Compound, Case, Theory, Remark, "Hf 4f7/2 binding energy (referenced to the vacuum level of the adsorbate-free surface, calibrated to one measured line) [eV]"
amorphous HfO2 with 6.7 F per nm², "surface Hf atom (bonded to 5 O and F, and to O of the adsorbate; 3.3 Å below the adsorbate-free surface's top heavy atom) beside intact adsorbed hexafluoroacetylacetone (enol), coverage 0.84 per nm²", HSE06 ΔSCF on r2SCAN+rVV10 geometries, "its lab check passed, but had no case like this; one small patch, and a learned potential made the glass; the surface is metastable, as it has a lower form; its calibration, in a metal, may not carry over; a bond of the surface opens; less sure for a transition metal in a compound", 22.43